Simulation summary

Compound	Symmetry	Case	Functional	Remark	Result	experimental value
Al2In4AsSb5	No. 5	-	MACE-MPA-0 (machine-learned potential)	-	vt (polycrystal) 1.965 km s⁻¹; elastic Debye temperature θD 204.8 K	-
Sr2CN2F2	No. 164	S substitutional on F, 1 out of 8	DFT-r2SCAN	-	calculated largest gap near EF 3.406 eV; calculated gap between the highest occupied and lowest unoccupied levels 0.088 eV	-
cubic antiperovskite SnSr3O	-	S substitutional on Sn, 1 out of 8	DFT-r2SCAN	doubtful	energy of substitution 0.13 eV	-
Pb2CaTe3(010) surface	No. 71	film 12.8 angstroms in thickness	r2SCAN+rVV10	-	IP 4.66 eV	-
BaLi2As2	No. 139	neutral Li-site vacancy, 45 atoms per supercell	DFT-r2SCAN	-	average outward displacement of the defect's nearest neighbors 0.056 Å; maximum host-atom displacement 0.169 Å	-
Al2CuPt2Ti	No. 10	neutral Al-site vacancy (next to 2 Al, 2 Cu, 4 Pt and 2 Ti), 36-atom cell, μi = μi(pure element)	r2SCAN+SOC	doubtful: it includes the strain energy of another functional's geometry	formation energy E_f 2.15 eV	-
AlAsO4	Cmmm	-	DFT (LDA)	-	average ε∞ 3.966; mean long-wavelength refractive index 1.992	AlAsO4 (trigonal, P3121): refractive index 1.596 (at 589.6 nm)
Li2PdTeO6	R3	Sb substituting for Te, 1 in 4	DFT (LDA)	doubtful: the moment doesn't fit the electron count, so bands are partly filled on this k-mesh	total spin moment per cell 0.832 Bohr magnetons; largest single-site spin moment (m_max) 0.070 Bohr magnetons	-